SevenNet-0+D3(BJ) (machine-learned potential) gives Sc4S3O4 [Amm2] an atomic volume of 14.0 A^3/atom.

PET-OMat-S+D3(BJ) (machine-learned potential) gives Li2ZnScInSe4S [Cm] an atomic volume of 24.1 A^3/atom.